HZO (Pc), complex formed by Mg replacing Hf and an O monovacancy, polar orthorhombic phase, Hf and Zr in alternate (001) planes, charge +1, spin 1/2, on the O site with 2 Hf and 1 Zr at a mean 2.11 Å, about C1 symmetry, nucleus: O with 2 Hf at 2.15 to 2.22 Å and 2 Zr at 2.20 to 2.22 Å, 2.73 Å from the atom with the most spin
functional: r2SCAN on HSE06 geometries
remark: this charge is never the stable one
quadrupole coupling eQVzz/h of ¹⁷O: -1.65 MHz
net spin on the atom (in its Voronoi cell): 0.020 electrons

monoclinic zirconia (P2_1/c), Co replacing Zr, charge 0, spin 5/2, about C1 symmetry, nucleus: O with 1 Co at 2.14 Å and 2 Zr at 2.26 to 2.29 Å, 2.14 Å from the atom with the most spin
functional: r2SCAN on HSE06 geometries
quadrupole coupling eQVzz/h of ¹⁷O: -12.1 MHz
net spin on the atom (in its Voronoi cell): 0.838 electrons

zinc oxide, complex formed by Ag replacing Zn and Na replacing Zn, charge 0, spin 1, about Cs symmetry, nucleus: O with 3 Zn at 1.96 to 1.97 Å and 1 Ag at 2.13 Å, 2.13 Å from the atom with the most spin
functional: r2SCAN on HSE06 geometries
quadrupole coupling eQVzz/h of ¹⁷O: 1.99 MHz
net spin on the atom (in its Voronoi cell): 0.102 electrons

β-Ga2O3 (C2/m), Fe on Ga's site next to Mg on Ga's site, charge +1, spin 3/2, on the Ga site with 6 O at a mean 2.00 Å and the Ga site with 6 O at a mean 2.00 Å, about C1 symmetry, nucleus: O with 1 Fe at 1.91 Å and 3 Ga at 1.92 to 2.20 Å, 1.91 Å from the atom with the most spin
functional: r2SCAN on HSE06 geometries
remark: the ground state is unsure
quadrupole coupling eQVzz/h of ¹⁷O: -5.00 MHz
net spin on the atom (in its Voronoi cell): -0.031 electrons

Si2N2O (Cmc21), Bi on Si's site, charge 0, spin 1/2, about C1 symmetry, nucleus: O with 1 Si at 1.63 Å and 1 Bi at 2.10 Å, with the most spin
functional: HSE06
remark: the sign means little, as η is near 1
quadrupole coupling eQVzz/h of ¹⁷O: 4.42 MHz
field-gradient asymmetry η: 0.92

rutile germanium dioxide, Zn replacing Ge, charge 0, spin 1, about Cs symmetry, nucleus: O with 2 Ge at 1.82 to 1.87 Å and 1 Zn at 1.94 Å, 2.52 Å from the atom with the most spin
functional: r2SCAN on HSE06 geometries
quadrupole coupling eQVzz/h of ¹⁷O: 7.82 MHz
net spin on the atom (in its Voronoi cell): 0.158 electrons

cubic yttrium oxide, complex formed by Ca replacing Y and Ca replacing Y, charge -1, spin 1/2, on the Y site with 6 O at a mean 2.28 Å and the Y site with 6 O at a mean 2.28 Å, about C1 symmetry, nucleus: O with 2 Y at 2.29 to 2.32 Å and 2 Ca at 2.49 to 2.63 Å, with the most spin
functional: r2SCAN on HSE06 geometries
remark: this charge is never the stable one
quadrupole coupling eQVzz/h of ¹⁷O: -13.1 MHz
net spin on the atom (in its Voronoi cell): 0.721 electrons

baddeleyite-type hafnium oxide, Rh in an interstitial position, charge +2, spin 1/2, about Ci symmetry, nucleus: O with 3 Hf at 2.04 to 2.12 Å, 4.99 Å from the atom with the most spin, mean of 2 alike
functional: r2SCAN on HSE06 geometries
quadrupole coupling eQVzz/h of ¹⁷O: -0.63 MHz
net spin on the atom (in its Voronoi cell): 0.004 electrons

hafnium silicate (I4_1/amd), Sc replacing Hf, charge +1, spin 1, about C1 symmetry, nucleus: O with 1 Si at 1.60 Å, 1 Hf at 2.19 Å and 1 Sc at 2.29 Å, 2.73 Å from the atom with the most spin
functional: DD-PBE0 on HSE06 geometries
remark: a lower, rearranged state exists; the sign means little, as η is near 1
quadrupole coupling eQVzz/h of ¹⁷O: 3.06 MHz

alpha-alumina, complex formed by La replacing Al and Si replacing Al, charge 0, spin 1/2, about C1 symmetry, nucleus: O with 1 Si at 1.71 Å, 2 Al at 1.83 to 1.93 Å and 1 La at 2.55 Å, 1.71 Å from the atom with the most spin
functional: PBEsol on HSE06 geometries
remark: this charge is never the stable one; the sign means little, as η is near 1
quadrupole coupling eQVzz/h of ¹⁷O: -3.40 MHz

alpha-quartz silica, complex formed by Hf replacing Si and N replacing O, charge +1, spin 1, about C1 symmetry, nucleus: O with 2 Si at 1.60 to 1.62 Å, 2.62 Å from the atom with the most spin
functional: r2SCAN on HSE06 geometries
quadrupole coupling eQVzz/h of ¹⁷O: -4.80 MHz
net spin on the atom (in its Voronoi cell): 0.039 electrons

rutile tin dioxide (P4_2/mnm), C replacing O, charge +3, spin 1/2, about C1 symmetry, nucleus: O with 3 Sn at 2.03 to 2.12 Å, 2.75 Å from the atom with the most spin
functional: r2SCAN on HSE06 geometries
remark: this charge is never the stable one; a lower, rearranged state exists
quadrupole coupling eQVzz/h of ¹⁷O: 6.19 MHz
net spin on the atom (in its Voronoi cell): 0.058 electrons

magnesium oxide, Cr replacing Mg, charge +2, spin 1, about C2h symmetry, nucleus: O with 1 Cr at 1.92 Å and 5 Mg at 2.14 to 2.35 Å, 1.92 Å from the atom with the most spin, mean of 4 alike
functional: r2SCAN on HSE06 geometries
quadrupole coupling eQVzz/h of ¹⁷O: -2.57 MHz
net spin on the atom (in its Voronoi cell): -0.008 electrons